A (131) slab of In$_3$ZrMg$_2$ (Cmmm) was studied in DFT (r2SCAN), where its surface energy γ equals 0.87 J/m^2.